Calculated properties

Calculations on CaTa2O6 [P4/mmm] (on the lattice of SrTa2O6) with HSE06 hybrid DFT yield a calculated direct gap Eg,dir of 4.176 eV.